Calculated properties

scalar-relativistic r2SCAN gives the isolated neutral P–Ca diatomic system (lowest state found, E_int/V_nn, with V_nn the nuclear repulsion energy) (remark: not checked against measurements) a screening function of the repulsive pair potential at 0.15 Å of 0.366, a screening function of the repulsive pair potential at 0.2 Å of 0.280, a screening function of the repulsive pair potential at 0.25 Å of 0.222, a screening function of the repulsive pair potential at 0.3 Å of 0.184, a screening function of the repulsive pair potential at 0.35 Å of 0.149 and a screening function of the repulsive pair potential at 0.4 Å of 0.120.